Simulation summary

r2SCAN+rVV10 on rev-vdW-DF2 geometries run on pristine (111) facet of Ni, ordered monolayer of the phosphonic acid C12H27O3P (R-PO(OH)2 → RPO3* + H2, R = dodecyl), 3.21 molecules per nm², 1 per cell (remark: not checked against measurements; uncertain by about 0.2 μB) finished: change in slab spin moment due to the molecular overlayer (ferromagnetic state) = 0.4 μB per molecule